{"compound": "the hcp Ru(0001) / 15.8 O atoms per nm² / hcp Ru(0001) junction", "system": "listed from the bottom up, close-packed rows parallel", "method": "DFT (r2SCAN)", "remark": "an idealized interface", "mean Bader charge of the interlayer's O atoms [e]": -0.95, "shortest O-Ru distance [Å]": 2.01}